First-principles data

When a magnesium substitutional on boron next to a carbon substitutional on nitrogen (Mg(B)–C(N)) in zinc-blende BN (charge +1, spin 1/2, about C1 symmetry, nucleus: N with 3 B at 1.50 to 1.52 Å and 1 Mg at 1.86 Å, 2.91 Å from the atom with the most spin) is calculated with DFT-HSE06 (remark: probably depends on the cell's size), the smallest-magnitude principal value of the ¹⁴N hyperfine tensor is -1.31 MHz, the intermediate-magnitude principal value of the ¹⁴N hyperfine tensor is -1.33 MHz, the ¹⁴N hyperfine A-tensor eigenvalue with the largest absolute value is 10.2 MHz and the core polarisation term of the ¹⁴N isotropic HFCC is -3.71 MHz.

We ran DFT-HSE06 on a lithium substitutional on aluminum next to a calcium substitutional on aluminum (Li(Al)–Ca(Al)) in AlN (charge -2, spin 1/2, about Cs symmetry, nucleus: N with 2 Al at 1.83 Å, 1 Li at 2.07 Å and 1 Ca at 2.16 Å, with the most spin) and found that its smallest-magnitude principal value of the ¹⁴N hyperfine tensor is -12.7 MHz, its intermediate-magnitude principal value of the ¹⁴N hyperfine tensor is -13.4 MHz, its ¹⁴N hyperfine A-tensor eigenvalue with the largest absolute value is 96.1 MHz and its core polarisation term of the ¹⁴N isotropic HFCC is -35.8 MHz.